DFT results

Li₈TaNb₇O₂₄ (lithium tantalum niobium oxide) in R3, no. 146, substitutional tungsten impurity at the niobium site, 9b (0.17, 0.83, 0.11) by hybrid DFT (HSE06) → (0/1+) defect level above the top of the valence band 4.18 eV, (0/1+) defect level below the bottom of the conduction band 0.95 eV
RuP₃ (ruthenium phosphide) in P1̄, no. 2, substitutional selenium impurity at the phosphorus site, on the 2i (0.18, 0.05, 0.94) site by r2SCAN with HSE06 band edges (remark: further charges may be stable) → (0/1+) defect level above the top of the valence band 1.91 eV, (0/1+) defect level below the bottom of the conduction band 0.02 eV
SrBe₂N₂ (strontium beryllium nitride) in I4/mcm, no. 140, substitutional europium impurity at the strontium site by r2SCAN with HSE06 band edges → (0/1+) defect level above the top of the valence band 1.45 eV, (0/1+) defect level below the bottom of the conduction band 1.62 eV
InGeSe in R3̄m, no. 166, substitutional bromine impurity at the selenium site by DD-RSH-CAM → (0/1+) defect level above the top of the valence band 0.93 eV, (0/1+) defect level below the bottom of the conduction band 0.01 eV
ScInS₃ (scandium indium sulfide) in Cmc2₁, no. 36, sulfur on the indium site by hybrid DFT (HSE06) (remark: further charges may be stable) → (1-/1+) defect level above the top of the valence band 1.12 eV, (1-/1+) defect level below the bottom of the conduction band 1.55 eV
Ba₂BiInSe₅ (barium bismuth indium selenide) in Cmc2₁, no. 36, substitutional magnesium impurity at the indium site by r2SCAN+rVV10 with HSE06 band edges (remark: further charges may be stable) → (1-/1+) defect level above the top of the valence band 0.24 eV, (1-/1+) defect level below the bottom of the conduction band 1.54 eV
stannite GaZn₂CuS₄, substitutional nitrogen impurity at the sulfur site by r2SCAN with HSE06 band edges (remark: further charges may be stable) → (1-/0) defect level above the top of the valence band 0.66 eV, (1-/0) defect level below the bottom of the conduction band 1.97 eV
hexagonal lanthanum oxide in P3̄m1, no. 164, substitutional nitrogen impurity at the oxygen site paired with a substitutional nitrogen impurity at the oxygen site by PBE0 (remark: a level of N_O–N_O may be missing) → (2+/3+) defect level above the top of the valence band 2.77 eV, (2-/2+) defect level above the top of the valence band 3.40 eV
strontium titanate in Imma, no. 74, substitutional chlorine impurity at the oxygen site, 8g site at (0.25, 0.51, 0.25) by hybrid DFT (HSE06) (remark: By its imaginary polar vibration the perfect crystal would distort at 0 K, and these numbers are for the undistorted form) → (0/1+) defect level above the top of the valence band 3.38 eV, (0/1+) defect level below the bottom of the conduction band 0.00 eV
Al₂Ca₃Si₃O₁₂ in Ia3̄d, no. 230, substitutional titanium impurity at the aluminum site by DD-RSH-CAM → (0/1+) defect level above the top of the valence band 4.46 eV, (0/1+) defect level below the bottom of the conduction band 4.72 eV, (1-/0) defect level above the top of the valence band 7.51 eV, (1-/0) defect level below the bottom of the conduction band 1.67 eV
CuMg₂InS₄ (copper magnesium indium sulfide) in I4̄2m, no. 121, substitutional aluminum impurity at the magnesium site by hybrid DFT (HSE06) (remark: further charges may be stable) → (0/1+) defect level above the top of the valence band 2.35 eV, (0/1+) defect level below the bottom of the conduction band 0.05 eV
pyrite-type CdS₂ in Pa3̄, no. 205, substitutional nitrogen impurity at the sulfur site by hybrid DFT (HSE06) → (1-/1+) defect level above the top of the valence band 0.18 eV, (1-/1+) defect level below the bottom of the conduction band 2.02 eV